Calculated properties

1. 4H-carborundum, complex of interstitial fluorine and a chlorine substitutional on carbon (Fᵢ–Cl_C), 4H polytype, charge +1, spin 1/2, on the hexagonal site of C, about C1 symmetry, nucleus: Si with 3 C at 1.83 to 1.84 Å, 1 Cl at 2.55 Å and 1 Si at 2.63 Å, with the most spin: r²SCAN on HSE06 geometries (remark: the isotropic part lacks core polarization) isotropic hyperfine interaction with the ²⁹Si nucleus -124 MHz, axial component b of the ²⁹Si hyperfine tensor (A∥ = a + 2b) -44.7 MHz
2. diamond cubic elemental silicon, complex of interstitial cobalt and a substitutional gallium impurity (Coᵢ–Ga_Si), charge 0, spin 1, about C3v symmetry, nucleus: Si with 4 Si at 2.35 to 2.36 Å, 4.49 Å from the atom with the most spin, mean of 6 alike: DD-PBE0 on HSE06 geometries (remark: the isotropic part lacks core polarization) isotropic hyperfine interaction with the ²⁹Si nucleus -5.31 MHz, axial component b of the ²⁹Si hyperfine tensor (A∥ = a + 2b) -0.75 MHz